[rev-vdW-DF2//r2SCAN+rVV10] bare ruthenium(0001), reaction [CH3O3S]* + Hf(NMe2)4 → NMe2* + [CH3O3S]Hf(NMe2)3* (Hf(NMe2)4 = tetrakis(dimethylamido)hafnium) at a full inhibitor layer of methanesulfonic acid (bound by MeSO3H → CH3SO3* + ½ H2; 5.7 per nm²), less one molecule per cell,, 1.57 nm² cell (remark: not checked against measurements): energy of the transition state with respect to the separated reactants = 1.14 eV, surface reaction barrier starting from the adsorbed state = 2.27 eV
[rev-vdW-DF2//r2SCAN+rVV10] a-SiO2 with an OH site density of 4.1 sites/nm², reaction O-[C3H9Si]* + Hf(NEtMe)4 → O-Hf(NEtMe)3* + [C3H9Si]NEtMe (Hf(NEtMe)4 = tetrakis(ethylmethylamido)hafnium) at a full inhibitor layer of (dimethylamino)trimethylsilane (bound by SiMe3(NMe2) + H* → SiC3H9* + C2H7N; 2.8 per nm²), less one molecule per cell,, 1.45 nm² cell (remark: not checked against measurements; one patch of a glass that a learned potential made; the slab has a lower form): energy of the transition state with respect to the separated reactants = 1.74 eV, surface reaction barrier starting from the adsorbed state = 2.49 eV, ΔE_rxn (separated reactants → adsorbed products) = 0.26 eV
[optB88-vdW//r2SCAN+rVV10] amorphous Si3N4 surface with 4.3 NH2 nm⁻² and 4.3 NH nm⁻², reaction N-H* + MoCl5 → N-MoCl4* + HCl at a full inhibitor layer of trichloro(propyl)silane (bound by Si(nPr)Cl3 + H* → SiC3H7Cl2* + HCl; 2.6 per nm²), 1.16 nm² cell (remark: not checked against measurements; from a constrained structure, not a true saddle; its edge-sharing tetrahedra may be unusually reactive; one patch of a glass that a learned potential made; the slab has a lower form): energy of the transition state with respect to the separated reactants = 1.06 eV, surface reaction barrier starting from the adsorbed state = 2.02 eV, inhibitor-induced shift in transition-state energy (inhibited minus uninhibited surface, each at its best site) = 2.08 eV
[optB88-vdW//r2SCAN+rVV10] a-Al2O3 with an OH site density of 7.2 sites/nm², reaction W(CO)6 → W(CO)5* + CO at a full inhibitor layer of (dimethylamino)trimethylsilane (bound by SiMe3(NMe2) + H* → SiC3H9* + C2H7N; 2.7 per nm²), less one molecule per cell,, 1.11 nm² cell (remark: not checked against measurements; one patch of a glass that a learned potential made; the slab has a lower form): energy of the transition state with respect to the separated reactants = 0.54 eV, surface reaction barrier starting from the adsorbed state = 1.40 eV, inhibitor-induced shift in transition-state energy (inhibited minus uninhibited surface, each at its best site) = 0.15 eV, ΔE_rxn (separated reactants → adsorbed products) = -0.39 eV, reaction energy between isolated reactants and isolated products = -0.04 eV